Calculated properties

tetragonal Nb5Mn(110) surface [P4/mmm], 9.0 Å thick film
functional: r2SCAN
density of states within about 0.2 eV of the Fermi level: 1.045 states/eV per atom

tetragonal Hf4FeSi(101) surface [P4/mcc], 8.2 Å thick film
functional: LDA
density of states within about 0.2 eV of the Fermi level: 1.120 states/eV per atom

tetragonal Ti3CN2(100) surface [P4/nmm], 6.0 Å thick film
functional: HSE06
density of states within about 0.2 eV of the Fermi level: 0.345 states/eV per atom

monoclinic In2SSeTe [Cm], 2D form, layer count 2
functional: LDA
density of states within about 0.2 eV of the Fermi level: 0.166 states/eV per atom

monoclinic Ba8AuIn2(110) surface [C2/m], 11.2 Å thick film
functional: HSE06
density of states within about 0.2 eV of the Fermi level: 0.919 states/eV per atom

TiVAl2 [P4/mmm]
functional: r2SCAN
density of states within about 0.2 eV of the Fermi level: 0.623 states/eV per atom
mean Fermi velocity: 3.568 10⁵ m/s

tetragonal CaTi2Ga4 [I4/mmm]
functional: SCAN+rVV10
density of states within about 0.2 eV of the Fermi level: 0.799 states/eV per atom

tetragonal Ti3Ir2Pt(101) surface [P4/mmm], 11.1 Å thick film
functional: rev-vdW-DF2
density of states within about 0.2 eV of the Fermi level: 0.913 states/eV per atom

orthorhombic Sr5CaZn6(100) surface [Cmmm], 8.0 Å thick film
functional: PBEsol
density of states within about 0.2 eV of the Fermi level: 0.877 states/eV per atom

Ba2Pt4InSn [P-3m1], (10-10) surface, 4.0 Å film
functional: r2SCAN
density of states within about 0.2 eV of the Fermi level: 0.518 states/eV per atom

CaY3, slab model of the (0001) surface, approximately 11 Å in thickness, {0001}-oriented with respect to the parent hexagonal axes
functional: r2SCAN
density of states within about 0.2 eV of the Fermi level: 2.543 states/eV per atom

Mn2FeGa, (110) film, about 8 Å thick, with Sn for the outermost Ga
functional: r2SCAN
density of states within about 0.2 eV of the Fermi level: 0.746 states/eV per atom
spin polarisation near the Fermi level: 5.16 %
largest spin moment on one atom: 3.368 μB